compound	symmetry	theory	result
face-centered cubic Pd	-	DFT-r2SCAN	electron-phonon coupling constant λ 0.383; electrons' mean free path at 300 K 7.750 nm
Sn₂NbBa₃O₉	No. 164	SevenNet-0 (machine-learned potential)	volume 15 Å³/atom